Simulation summary

Q: What does r²SCAN with independent particles and HSE06's gap, at long wavelengths give for Na3As-type sodium phosphide (gap: HSE06, wavelength: 589, thickness: 500)?
A: The long-wave refractive index by independent particles is 2.54 and the long-wave birefringence by independent particles is 0.074.